Compound; Symmetry; Functional; Result
C14H28N2O8; P-1; r2SCAN+rVV10; "elastic tensor component C11 32.1 GPa; elastic tensor component C12 19.1 GPa; elastic tensor component C13 14.6 GPa; elastic tensor component C22 31.3 GPa; elastic tensor component C23 15.8 GPa; elastic tensor component C33 44.0 GPa"
CaLa4Mg; P4/mmm, no. 123; r2SCAN; "elastic tensor component C11 42.6 GPa; elastic tensor component C12 4.9 GPa; elastic tensor component C13 21.3 GPa; elastic tensor component C33 31.7 GPa; elastic tensor component C44 25.0 GPa; elastic tensor component C66 12.8 GPa"
YHfGe4; Amm2, no. 38; r2SCAN; "elastic tensor component C11 203 GPa; elastic tensor component C12 64.2 GPa; elastic tensor component C13 59.9 GPa; elastic tensor component C22 174 GPa; elastic tensor component C23 65.5 GPa; elastic tensor component C33 133 GPa"
La2Pd12Si7; P-3, no. 147; r2SCAN; "elastic tensor component C11 234 GPa; elastic tensor component C12 115 GPa; elastic tensor component C13 128 GPa; elastic tensor component C33 186 GPa; elastic tensor component C44 70.6 GPa; elastic tensor component C14 -4.3 GPa"
NaZnHP2O7; P-1, no. 2; r2SCAN; "elastic tensor component C11 128 GPa; elastic tensor component C12 59.1 GPa; elastic tensor component C13 38.8 GPa; elastic tensor component C22 113 GPa; elastic tensor component C23 26.8 GPa; elastic tensor component C33 112 GPa"
Ba3Al2Ge2; Immm, no. 71; r2SCAN; "elastic tensor component C44 21.6 GPa; elastic tensor component C55 12.6 GPa; elastic tensor component C66 32.1 GPa"
SrMgZnAl2; Imm2; r2SCAN; "elastic tensor component C11 106 GPa; elastic tensor component C12 16.4 GPa; elastic tensor component C13 34.1 GPa; elastic tensor component C22 98.8 GPa; elastic tensor component C23 31.0 GPa; elastic tensor component C33 90.4 GPa"
YMgRh; Pnma; r2SCAN; "elastic tensor component C44 39.8 GPa; elastic tensor component C55 30.6 GPa; elastic tensor component C66 37.2 GPa"
PTeS3; P21/c, no. 14; r2SCAN+rVV10; elastic tensor component C46 -9.6 GPa
Pd4Pt2In; C2/m, no. 12; r2SCAN; "elastic tensor component C11 286 GPa; elastic tensor component C12 174 GPa; elastic tensor component C13 136 GPa; elastic tensor component C22 243 GPa; elastic tensor component C23 169 GPa; elastic tensor component C33 262 GPa"
LaRh2SbAs; P4/nmm, no. 129; r2SCAN; "elastic tensor component C11 199 GPa; elastic tensor component C12 78.6 GPa; elastic tensor component C13 104 GPa; elastic tensor component C33 198 GPa; elastic tensor component C44 53.2 GPa; elastic tensor component C66 34.2 GPa"
Ba6N3HBr2; P-3m1; r2SCAN+rVV10; "elastic tensor component C11 68.2 GPa; elastic tensor component C12 28.3 GPa; elastic tensor component C13 26.6 GPa; elastic tensor component C33 70.1 GPa; elastic tensor component C44 23.3 GPa; elastic tensor component C14 -8.1 GPa"
Ti8CN2; C2/m, no. 12; r2SCAN; elastic tensor component C46 -6.4 GPa
MgCr3(SO4)6; R3, no. 146; r2SCAN+U; elastic tensor component C15 1.5 GPa
γ-Y2Si2O7; P21/c, no. 14; r2SCAN; "elastic tensor component C44 64.4 GPa; elastic tensor component C55 92.5 GPa; elastic tensor component C66 85.0 GPa; elastic tensor component C15 -7.2 GPa; elastic tensor component C25 -16.8 GPa; elastic tensor component C35 35.4 GPa"
Hf2Ni9Sb; P4/mmm; r2SCAN; "elastic tensor component C11 294 GPa; elastic tensor component C12 144 GPa; elastic tensor component C13 147 GPa; elastic tensor component C33 284 GPa; elastic tensor component C44 108 GPa; elastic tensor component C66 111 GPa"